Simulation summary

* α-cristobalite SiO2(101) surface with 4.9 single silanol groups per nm², band of the O-H stretch of OH bonded to Si (one mode per cell) at the reacting site before the step O-SiMe3* + InMe3 → O-InMe2* + SiMe4 (earlier: SiMe3(NMe2) binds at O-H and loses NMe2 as HNMe2), 1.6 nm² surface cell: rev-vdW-DF2 (remark: not checked against measurements) out-of-plane IR intensity per cell 29 km/mol
* otherwise H-covered Si(111), band of the scissor of SiH2 bonded to two Si (one mode per cell) at the reacting site after the step Si2H6(g) → Si2H5* + H* (at two neighbouring top atoms (bare Si and bare Si)), 1.2 nm² cell: DFT-PBEsol (remark: not checked against measurements; the product may have lower forms) out-of-plane IR intensity per cell 4.5 km/mol